DFT results

- amorphous Si3N4 slab terminated by F (4.3 per nm²) and NH (4.3 per nm²), tetrakis(dimethylamido)hafnium adsorbed, 10 Pa gas pressure, 1.16 nm² cell: transition-state theory on HSE06-D3(BJ)//r2SCAN+rVV10 (remark: not checked against measurements; one patch of a glass that a learned potential made; the slab has a lower form) log10 θ_mol,eq (fractional, non-reactive) at 250 °C -4.8
- amorphous Al2O3 with 7.2 OH per 100 Å² of surface, trimethylaluminium adsorbed, 10 Pa gas pressure, 1.11 nm² cell: transition-state theory on r2SCAN+rVV10 (remark: not checked against measurements; includes a surface proton's move; one patch of a glass that a learned potential made; the slab has a lower form) log10 θ_mol,eq (fractional, non-reactive) at 250 °C 0.0
- bare W(110) surface, MoO2Cl2 adsorbed, 10 Pa gas pressure, 1.13 nm² cell: transition-state theory on rev-vdW-DF2//r2SCAN+rVV10 (remark: this method missed its lab check on desorption; the adsorbed molecule has a nearly broken bond) log10 θ_mol,eq (fractional, non-reactive) at 250 °C 0.0
- methylated a-SiO2 slab modeling SiOCH, bearing 2.8 Si-CH3 groups and 1.4 OH groups per nm², bis(ethylcyclopentadienyl)ruthenium adsorbed on a full inhibitor layer of acetic acid (bound by AcOH + OH* → C2H3O2* + H2O; 0.7 per nm²), 10 Pa gas pressure, 1.45 nm² cell: transition-state theory on rev-vdW-DF2//r2SCAN+rVV10 (remark: not checked against measurements; one patch of a glass that a learned potential made; the slab may have a lower form; with estimated vibrations) log10 θ_mol,eq (fractional, non-reactive) at 250 °C -9.2
- pristine TiN(100), bis(ethylcyclopentadienyl)ruthenium adsorbed on a full inhibitor layer of pivalic acid (bound by tBuCOOH → C5H9O2* + ½ H2; 3.9 per nm²), 10 Pa gas pressure, 1.78 nm² cell: transition-state theory on r2SCAN+rVV10 (remark: not checked against measurements; its electronic state is in doubt; the reference layer relaxed to a lower form; with estimated vibrations) log10 θ_mol,eq (fractional, non-reactive) at 250 °C -10.0
- bare C54-TiSi2(001), MoCl5 adsorbed on a full inhibitor layer of butanal (bound by butanal → C4H7O* + H*; 3.8 per nm²), less one molecule per cell,, 1.57 nm² cell, gas at 10 Pa: transition-state theory on optB88-vdW//r2SCAN+rVV10 (remark: not checked against measurements; a better pose may have been missed; the slab has a lower form; with estimated vibrations) log10 θ_mol,eq (fractional, non-reactive) at 400 °C -1.3
- bare Cu(111) surface, (dimethylamino)dimethyl(3,3,3-trifluoropropyl)silane adsorbed, 10 Pa gas pressure, 0.88 nm² cell: transition-state theory on r2SCAN+rVV10 (remark: crowded by its periodic images) log10 θ_mol,eq (fractional, non-reactive) at 250 °C -4.8
- bare Ru(0001), tetrakis(dimethylamido)hafnium adsorbed on a full inhibitor layer of butanethiol (bound by BuSH → C4H9S* + ½ H2; 5.7 per nm²), 1.57 nm² cell, gas at 10 Pa: transition-state theory on rev-vdW-DF2//r2SCAN+rVV10 (remark: not checked against measurements; with estimated vibrations) log10 θ_mol,eq (fractional, non-reactive) at 250 °C -11.4
- amorphous HfO2 with 6.7 OH per nm², HfI4 adsorbed on a full inhibitor layer of aniline (bound by aniline + OH* → C6H6N* + H2O; 4.2 per nm²), less one molecule per cell,, 1.19 nm² cell, gas at 10 Pa: transition-state theory on r2SCAN+rVV10 (remark: not checked against measurements; one patch of a glass that a learned potential made; with estimated vibrations) log10 θ_mol,eq (fractional, non-reactive) at 250 °C -8.3
- amorphous WO3 with 4.1 OH/nm² (model of the native oxide on W), MoCl5 adsorbed on a full inhibitor layer of butanethiol (bound by BuSH + OH* → C4H9S* + H2O; 4.1 per nm²), less one molecule per cell,, 10 Pa gas pressure, 1.46 nm² cell: transition-state theory on HSE06-D3(BJ)//r2SCAN+rVV10 (remark: not checked against measurements; one patch of a glass that a learned potential made; with estimated vibrations) log10 θ_mol,eq (fractional, non-reactive) at 400 °C -2.5